Calculated properties

a-InGaZnO$_4$ cooled at a rate of 3 × 10¹² K/s, O atom (neighbours Ga at 1.82 Å (which has 4 O), Ga at 1.84 Å (4 O), In at 2.23 Å (6 O); 2.35 Å from the defect) at interstitial H (charge -1; as H on metal; nearest metals Ga at 1.6 Å, Zn at 2.0 Å, Ga at 2.7 Å, Ga at 2.8 Å and Zn at 3.0 Å) by HSE06 on r2SCAN geometries (remark: such values missed their lab check; a learned potential made the glass; usually not the lowest form at this charge) => C_Q(¹⁷O) 4.55 MHz, electric field gradient asymmetry parameter 0.59